First-principles data

[GW (G0W0@PBE)] In₂TeSe (P6₃mc): calculated energy band gap = 0.6 eV
[PW91+SOC] cubic Laves phase Ir₂Sr, biaxially strained by +2% in the (001) plane: DOS within ~0.2 eV of EF = 1.044 states/eV per atom
[DFT-r2SCAN] NbKS₃ (R3m): E_f = -1.2 eV per atom
[SevenNet-0 (machine-learned potential)] PbAgPtMn (P4/nmm): volume per atom = 19 A^3/atom
[DFT-PBE] dicobalt germanide (Co₂Ge) (Pnma): volume per atom = 12 A^3/atom
[DFT-PBEsol] Ge₃TiO₈ (P4̄3m): E_f = -1.7 eV per atom
[PET-MAD-S 1.6 (machine-learned potential)] Sc2AlGaN4 (P4/mmm): E_f = -1.4 eV per atom
[WC] Ce3Sn (Pm-3m), on the lattice of La3Sn: magnetization M = 0.9 μB per atom
[DFT-r2SCAN] scandium niobate (ScNbO₄) (Cmmm), [100]–[001] shear strain: +1.2%: CBM effective mass = 0.87 m_e
[DFT (LDA)] PdNi₃Mn₄ (Im3̄m), biaxially strained by +3% in the (111) plane: lattice parameter a = 5.807 Å, theoretical density = 8.528 g/cm³, average nearest-neighbour interatomic distance = 2.442 Å, smallest first-neighbour distance of nickel = 2.442 Å, longest Ni bond length in the first coordination shell = 2.539 Å, relative change in the (111) interplanar spacing = -1.341 %
[DFT-PBEsol] CrMoW₂N₄ (P3̄m1), -1% [0001] uniaxial strain (remark: doubtful): volume per atom = 9 A^3/atom
[DFT-PBEsol] ZnPb₆Se₇ (R3̄m), uniaxial [0001] strain of +3.6%, laterally clamped: E(ε) − E(0) = 8.533 meV atom⁻¹, applied uniaxial stress (σ > 0 for tension) = 2.789 GPa
[DFT-PBE] SnNiRuSi (Pmn2₁), biaxially strained by +1.6% in the (100) plane: DOS within ~0.2 eV of EF = 0.460 states/eV per atom, mean in-plane stress (negative in compression) = 1.952 GPa
[DFT-PBEsol] Al₃Ga₂InN₆ (P3m1), uniaxial [0001] strain of -3%, laterally clamped: CBM effective mass = 0.27 m_e
[MACE-MPA-0 (machine-learned potential)] Zr2CSi (Pmmn): E_f = -0.6 eV per atom
[PBE+U] CrLi₆Na₂O₆ (P6₃cm): E_f = -2.0 eV per atom